Simulation summary

Task: estimate the HSE06 result for Cd3In2Se6 (R3).
Answer: calculated band gap 1.7 eV